zinc-blende GaSb [F-43m]; HSE06; computed VBM–CBM gap: 0.67 eV; vs experiment: band gap = 0.68 eV (sphalerite, 298 K)
ClCsO3 [Pmn2_1], (100) face, 9.8 Å thick layer; PBEsol; computed VBM–CBM gap: 5.16 eV